cobalt monoaluminide (Pm-3m), V_Co–P complex by PBEsol on rescaled r2SCAN geometries (remark: not checked against measurements; run without spin, though r2SCAN would give the crystal moments; the small cell strains the interstitial, raising its energy) → log₁₀ cv for 50% P trapping at 100 °C (cv in vacancies per host atom) -57.0, log₁₀ cv for 50% P trapping at 400 °C (cv in vacancies per host atom) -31.5, log₁₀ cv for 50% P trapping at 800 °C (cv in vacancies per host atom) -19.6